Simulation summary

Crystal & Space group & Theory & Remark & Elastic Debye temperature θD [K] & experimental value \\
\hline
2H-silicon carbide & - & Tersoff (force field) & - & 1135 & SiC (3C, F-43m): Debye temperature 1200 K \\
Te2TiO6 & P2_1/c & SevenNet-0 (machine-learned potential) & - & 217.3 & - \\
GeSi3C3Sn & Pmm2 & MACE-MPA-0 (machine-learned potential) & - & 502.8 & - \\
L12 Pd3Au & - & PBE & - & 250.1 & - \\
Zn2Hg2S3Se & Pmm2 & Stillinger-Weber (force field) & - & 223.5 & - \\
Ti2N2O & Cmc21 & PBE & - & 427.1 & - \\
Sc2GeSiO7 & Cm & SevenNet-l3i5 (machine-learned potential) & - & 578.9 & - \\
In3PAs2 & Imm2 & PBEsol & doubtful & 244.9 & - \\
TiV3Pd4Si4 & Pm & SevenNet-l3i5 (machine-learned potential) & - & 378.7 & - \\
MgCd3Se2Te2 & P3m1 & PBE & - & 173.9 & - \\
Si2GeC & P-4m2 & GFN1-xTB (tight binding) & - & 560.9 & - \\
InGa2Al2As5 & Cm & PET-MAD-S 1.6+D3(BJ) (machine-learned potential) & - & 320.9 & - \\
Ag2Mg3Zn & P6_3/mmc & PBEsol & - & 269.7 & - \\
Cd4SeS3 & Pm-3m & PBE & - & 277.1 & - \\
TiVC2 & P4/mmm & r²SCAN & - & 975.8 & - \\
Li4Cl3Br & R-3m & PBE & - & 348.6 & - \\
InAlGa2As3Sb & Cm & PBEsol & doubtful & 284.5 & - \\
Y2InCu & P4/mmm & SevenNet-l3i5 (machine-learned potential) & - & 220.9 & - \\
HfWN2 & P-6m2 & PBEsol & - & 559.5 & - \\
InAl2GaO6 & R3 & MACE-MPA-0 (machine-learned potential) & - & 647.8 & - \\
Cs2FI & P4/mbm & PBEsol & - & 116.7 & - \\
YSc2AlO6 & R3 & LDA & - & 641.2 & - \\
CuAu-ordered Ga2AsP & - & GFN1-xTB (tight binding) & - & 321.2 & - \\
AlGaSb2 & P-4m2 & PBEsol & - & 267.2 & - \\
In3GaAlP5 & Imm2 & SevenNet-0 (machine-learned potential) & - & 304.7 & - \\
MgZnAl4S8 & F-43m & MACE-MPA-0 (machine-learned potential) & - & 469.9 & - \\
Hf3Nb2C2N3 & Imm2 & PET-OMat-S (machine-learned potential) & - & 527.1 & - \\
LiCuIn2Te4 & I-4 & PBEsol & - & 175.6 & - \\
In3GaAs2Sb2 & Cm & PBEsol & - & 226.7 & - \\
In2GaSb3 & Imm2 & PET-MAD-S 1.6 (machine-learned potential) & - & 210.8 & - \\
Mg4SiGe & P4/mmm & PET-OMat-S (machine-learned potential) & - & 487.3 & - \\
Ga2PSb & Pmc21 & r²SCAN & - & 336.0 & - \\